Simulation summary

With B2GP-PLYP-D3(BJ)//ωB97X-D3(BJ), we obtain for the gas-phase dissociative ionization e⁻ + TaCl2(OEt) → TaCl(OEt)⁺ + Cl + 2 e⁻ (remark: not checked against measurements; a ground state's spin is unsure) a thermochemical threshold energy at 0 K of 11.78 eV.
With PBEsol on HSE06 geometries, we obtain for Mg replacing Si paired with a Si vacancy in 4H-carborundum (4H polytype, charge +1, spin 3/2, on the quasi-cubic site of Si and the quasi-cubic site of Si, about C1 symmetry, nucleus: Si with 4 C at 1.84 to 1.89 Å, 1.84 Å from the atom with the most spin) (remark: a state with opposed spins is lower; the ground state is unsure; the isotropic part lacks core polarization) an isotropic ²⁹Si hyperfine coupling a of 9.22 MHz and an axial ²⁹Si hyperfine coupling b (A∥ = a + 2b) of 0.18 MHz.
Calculations on the aqueous equilibrium [Ca(OH)(H2O)6]⁺ + H2O ⇌ [Ca(OH)2(H2O)6] + H⁺ with ωB97M-V/SMD//B3LYP-D4 with no outer waters and a literature proton hydration energy (remark: this method missed its lab check; the method's mean absolute error on like measurements is 4.1 log units) yield a pKa at 25 °C of 15.9 and a standard Gibbs energy of reaction at 25 °C of 90.7 kJ/mol.
Calculations on the reaction MoO2Cl2 → MoO2Cl* + Cl* at a full inhibitor layer of C6H6 (bound by C6H6 → C6H5* + ½ H2; 2.6 per nm²), less one molecule per cell, on clean (110) surface of molybdenum (1.54 nm² cell, gas at 10 Pa) with transition-state theory on r2SCAN+rVV10 (remark: not checked against measurements; the product can fall back, so it assumes a further step that takes 1 s; with estimated vibrations) yield a log10 of the net rate per site in s⁻¹, ignoring competing reactions (250 °C) of -1.5, a log10 of the net rate per site in s⁻¹, ignoring competing reactions (400 °C) of -1.2 and a log10 of the net rate per site in s⁻¹, ignoring competing reactions (550 °C) of -1.0.
With r2SCAN+rVV10//rev-vdW-DF2, we obtain for the reaction cyclo[CCHCHCHCHCH]* + O* → cyclo[CCCHCHCHCH]* + OH* on Rh(111) (remark: not checked against measurements; the slab's lower magnetic state isn't used) a reaction energy (each species adsorbed separately) of 0.75 eV.
Calculations on the band of the antisymmetric C-H stretch of CH3 bonded to N (the lower in wavenumber of 2 such; 2 modes per cell) at the reacting site after the step N-H* + Hf(NEtMe)4 → N-Hf(NEtMe)3* + HNEtMe on β-Si3N4(0001) with 6.0 NH2 and 6.0 NH per nm² (1.5 nm² cell) with r2SCAN+rVV10 (remark: such values missed their lab check in r2SCAN+rVV10; the product may have lower forms) yield a harmonic wavenumber (intensity-weighted mean) of 2956 cm-1, an anharmonic wavenumber (Morse estimate) of 2823 cm-1 and a harmonic wavenumber with D in place of H of 2185 cm-1.
With r2SCAN ΔSCF on r2SCAN+rVV10 geometries, we obtain for a Cl atom (in Cl2MoO; bonded to Mo; accepting an H bond from O) of the adsorbed product of the step O-MoOCl3* + H → O-MoOCl2* + HCl (earlier: MoOCl4 binds at O-H and loses Cl as HCl) on α-cristobalite SiO2(101) surface with 4.9 single silanol groups per nm² (coverage 0.61 per nm²) (remark: its lab check passed, but had no case like this; the product may have lower forms) a core-level Cl 2p3/2 binding energy (from the vacuum level of the adsorbate-free surface, calibrated to one measured line) of 204.68 eV.
With HSE06 ΔSCF, we obtain for an Al atom (bonded to 4 O at 1.72 to 1.78 Å; 5.6 Å into the amorphous Al2O3 from the interface) in a stack of (001)Ge/Al2O3 structure (remark: atoms' shifts narrowly missed their lab check; one small model of the interface; the frozen core made Al's shifts 12% off in test molecules) a core-level Al 2p binding-energy shift (relative to the mean line inside the amorphous Al2O3) of -0.53 eV.
Calculations on Ta2NiSe5 (Cmcm) (r2SCAN structure, axes a < b < c) with HSE06 + Boltzmann transport with a constant relaxation time (remark: the same calculation in r2SCAN missed its lab check on Hall coefficients for a constant mean free path; without dispersion, so weakly bound layers or chains may lie too far apart; its Fermi surface is small, so slight doping could change this greatly; the mean Hall coefficient's sign depends on the scattering that is assumed; so anisotropic that a polycrystal's value can lie far from the mean) yield an ordinary weak-field Hall coefficient at 295 K (negative if electron-like) (field along a) of -68.4 ×10⁻¹⁰ m³/C, an ordinary weak-field Hall coefficient at 295 K (negative if electron-like) (field along b) of 315 ×10⁻¹⁰ m³/C, an ordinary weak-field Hall coefficient at 295 K (negative if electron-like) (field along c) of -89.5 ×10⁻¹⁰ m³/C and an ordinary weak-field Hall coefficient at 295 K (negative if electron-like) (averaged over directions) of 52.5 ×10⁻¹⁰ m³/C.
Calculations on interstitial Ge (Ge(i)) diffusion in aluminium nitride (AlN) (path: the lowest for long-range travel within one plane, charge 0) with HSE06 (remark: a rival form or path lies close; not checked against measurements) yield a lowest principal value of the saddle's elastic dipole less the ground state's orientation average (positive if it expands the crystal) of -15.6 eV, a middle principal value of the saddle's elastic dipole less the ground state's orientation average (positive if it expands the crystal) of -1.3 eV and a highest principal value of the saddle's elastic dipole less the ground state's orientation average (positive if it expands the crystal) of 15.5 eV.
With r2SCAN+rVV10, we obtain for polar orthorhombic (Pca21) HfO2 with Y on 6.25% of the cation sites and Nb on 6.25% of the cation sites ((001) film at -2% biaxial strain, one quasi-random Hf28Y2Nb2O64 cell) an effective coordination number of Y of 6.8, a mean bond length of Y of 2.235 Å, an effective coordination number of Hf of 6.8, a mean bond length of Hf of 2.116 Å, an effective coordination number of Nb of 6.6 and a mean bond length of Nb of 2.034 Å.
With LAK with a full core hole on r2SCAN geometries, we obtain for an O atom (of a hydroxyl; neighbours In at 2.13 Å (which has 6 O), In at 2.18 Å (6 O), In at 2.25 Å (6 O); H at 0.975 Å; 0.98 Å from the defect) at interstitial H (charge +1; as a hydroxyl; nearest metals In at 2.4 Å, In at 2.5 Å, In at 2.6 Å, Ga at 3.1 Å and In at 3.1 Å) in amorphous InGaZnO_x (In/Ga/Zn molar ratio 3/1/1) (1 eV broadening, energy scale calibrated to ZnO's measured peak) (remark: not checked against measurements; a learned potential made the glass) a peak cross-section of the O K-edge absorption (1st of 2 peaks) of 1.73 Mb and a peak cross-section of the O K-edge absorption (2nd of 2 peaks) of 1.15 Mb.
With r2SCAN, we obtain for a free-standing 2.27 nm thick (111) film of Cu (Fm-3m) (11 atomic layers) (remark: this method missed its lab check on elements' work functions) a work function of 4.81 eV.
With B3LYP-D4/C-PCM, we obtain for TS1 (Si(OSiH3)3-OSiH3 + HF, Si–O cleavage, SiO2 cluster model, aq.) (3 further explicit waters, etchant at 1 mol/L, associative path; at this point: Si-F forms and H transfer) a Si-O distance (bond to the leaving group) of 1.684 Å, a magnitude of the imaginary frequency of 143 cm-1, a Si-F distance (forming bond) of 2.078 Å and an angle between the forming bond and the bond to the leaving group of 179 degrees.
Calculations on the gas-phase dissociative electron attachment e⁻ + Fe(C4H6)(CO) → Fe(CO)⁻ + 1,3-C4H6 (ligand: butadiene) with PBE0-D3(BJ)//ωB97X-D3(BJ) (remark: not checked against measurements) yield a thermochemical threshold energy at 0 K of 1.43 eV.
Calculations on Co impurity at the coincidence-matched Ru(0001)/Ta(110) (bcc) heterointerface (one solute atom per 0.76 nm², matched at 6:5 surface cells, rotated by 19.5°, Ta strained by 0.2% and -1.8%) with PBEsol (remark: not checked against measurements; an idealized interface, with no sites tried inside the Ta) yield a segregation energy from a substitutional site in bulk Ru (negative if bound) (most stable site) of -0.23 eV.
With PBE0-D3(BJ)/SMD//B3LYP-D4 with no outer waters, we obtain for the aqueous conversion of [Ca(HO2)(OH)(H2O)5] (distorted pentagonal bipyramidal, singlet, ligand bound by 1 OH, protonated at coordinated O) to [Ca(HO2)(OH)(H2O)4] (pentagonal bipyramidal, singlet, ligand bound by 1 O and 1 OH, protonated at coordinated O) (balanced by liquid water; ligand, in any protonation state: peroxide) (remark: not checked against measurements) a standard Gibbs energy change at 25 °C of -3.0 kJ/mol.
Calculations on Si(CH3)2(N(C(CH3)(NCH3))(CH3)) adsorbed on Ir(111) with rev-vdW-DF2 yield a shortest bond from adsorbate N to surface Ir of 2.09 Å, a shortest bond from adsorbate Si to surface Ir of 2.33 Å, a longest C-N bond length within the adsorbate of 1.50 Å, a C-C bond length within the adsorbate of 1.51 Å, a N-Si bond length within the adsorbate of 1.96 Å and a longest Si-C bond length within the adsorbate of 1.90 Å.
Calculations on the reaction Mo(NH2)Br2* → MoBr2* + NH2* on Mo/N-terminated β-Mo2N(001) with r2SCAN+rVV10//rev-vdW-DF2 (remark: the same calculation in rev-vdW-DF2 missed its lab check) yield an activation barrier from the adsorbed reactant of 0.64 eV.
With r2SCAN+rVV10, we obtain for the etch step *NbF + *F → NbF2(g) (the Nb is an adatom, and takes F from the terrace) on (110) surface of niobium carrying 3.3 F per nm² on the terrace (1.23 nm² cell) (remark: the open-shell product is less sure) a zero-point correction to the reaction energy (to the separated products) of -0.05 eV.
With r2SCAN, we obtain for interstitial hydrogen in amorphous InGaZnO4 quenched at 3 K/ps (168-atom sample no. 7) (remark: a learned potential made the glass; the activation energy is too high, to judge by measurements) a long-range migration barrier from the deepest site (charge +1) of 1.12 eV.
Calculations on the removal of one surface atom as GeH2(g) on Si0.5Ge0.5(100)-(2×1), with one H on each dimer atom, after adsorbing 4.9 HCl per nm² (1.23 nm² cell) with r2SCAN+rVV10 (remark: not checked against measurements; a rebuilt layer, which a real surface needn't reach; an upper bound; one random arrangement of the alloy) yield a removal energy (at the easiest site found, with any ligands taken from the surface) of 3.76 eV.
With RPBE//r2SCAN+rVV10, we obtain for the reaction Cl(g) → Cl(surface) on initially bare Pt(110), after adsorbing 2.3 Cl per nm² (0.87 nm² cell) (remark: r2SCAN+rVV10 missed its lab check; its electronic state is in doubt; r2SCAN+rVV10's magnetism here may be an artefact) a mean reaction energy (from zero up to this coverage) of -2.88 eV.
With ωB97M-V/C-PCM//B3LYP-D4, we obtain for the wet chemical oxidation of the Si-Si bond of SiH(OH)2-SiH3 (Si cluster model) with aqueous H2O2 (3 further explicit waters, etchant at 1 mol/L, an alternative to the lowest path found, multistep oxidation) (remark: this method missed its lab check) a Gibbs energy barrier at 25 °C (largest rise from the reactants or any minimum reached first) of 93.9 kJ/mol.
Calculations on the gas-phase reaction Rh(EtCp)(cod) + NH3 → Rh(NH2)(cod) + EtCpH (cod: 1,5-cyclooctadiene) with r2SCAN-D4//PBE0-D3(BJ) (remark: not checked against measurements) yield a reaction enthalpy at 298 K of 201.2 kJ/mol.
With r2SCAN-D4//ωB97X-D3(BJ), we obtain for the gas-phase dissociative ionization e⁻ + TiCl2(NEt2) → TiCl2 + NEt2⁺ (rearranged) + 2 e⁻ (remark: not checked against measurements) a thermochemical threshold energy at 0 K of 8.71 eV.
With r2SCAN, we obtain for an O atom (bonded to 1 Ga and 2 Zn; 2.53 Å from the defect) at an O vacancy holding two H (charge 0; as two H on metals; the missing O was bonded to 2 Ga and 1 Zn; nearest metals Ga at 1.8 Å, Zn at 1.9 Å, Ga at 2.2 Å, Zn at 3.2 Å and Ga at 3.2 Å) in amorphous Ga-Zn-O with Ga:Zn = 1:1 (remark: such values missed their lab check; a learned potential made the glass; the sign means little, as η is near 1) a quadrupole coupling C_Q of ¹⁷O of 2.85 MHz and a field-gradient asymmetry η of 0.93.
Calculations on a pseudomorphic Ag film on Rh(100) with rev-vdW-DF2 (remark: the same calculation in r2SCAN+rVV10 missed its lab check on wetting) yield an energy per atom to add monolayer 1 from the unstrained bulk metal (negative if it wets) of -0.41 eV, an energy per atom to add monolayer 2 from the unstrained bulk metal of 0.04 eV, an energy per atom to add monolayer 3 from the unstrained bulk metal of 0.07 eV, a change in surface energy from the first monolayer, against the bulk metal of -0.90 J/m², a binding energy per atom of the first monolayer against free atoms (positive if bound) of 3.17 eV and an energy per atom to bury the first monolayer under the substrate's top layer of 1.09 eV.
With optB88-vdW on rev-vdW-DF2 geometries, we obtain for an ordered monolayer of the phosphonic acid C12H24F3O3P (R-PO(OH)2 → RPO3H* + ½ H2, R = 12,12,12-trifluorododecyl) on pristine (110) facet of W (4.04 molecules per nm², 2 per cell) (remark: this kind of calculation missed its lab check; such changes were mostly too negative; noisy by about 0.05 eV) a change in work function on coating of -1.78 eV.
With CCSD(T)//ωB97X-D3(BJ), we obtain for the gas-phase formation of Ta(HCOO)Br4 and HBr from TaBr5 and HCOOH by protonolysis (remark: the same calculation in ωB97M-V missed its lab check on transition metals' reaction enthalpies) a reaction enthalpy at 298 K of -29.7 kJ/mol.
With HSE06-D3(BJ), we obtain for the band of the O-H stretch of weakly hydrogen-bonded OH bonded to two Al (mixed with the O-H stretch of hydrogen-bonded OH bonded to two Al; one mode per cell) at the reacting site after the step O-H* + SiMe3Cl → O-SiMe3* + HCl on hydroxylated (0001) surface of α-Al2O3 at a bridging OH coverage of 15.3 nm⁻² (1.4 nm² cell) (remark: such values missed their lab check in r2SCAN+rVV10; the product may have lower forms) a harmonic wavenumber of 3916 cm-1.
Calculations on the etch step (*Si)2(*SiH)Si(OH) + H2O(g) → (*Si)2Si(OH)2 + *SiH2 (H2O breaking the Si-Si dimer bond) on Si(100)-(2×1):H with one H on each dimer atom (1.18 nm² cell) with RPBE//r2SCAN+rVV10 (remark: not checked against measurements) yield an adsorption energy before reaction (negative if bound) of -0.16 eV and a reaction energy (from the separated reactants to the product) of -0.39 eV.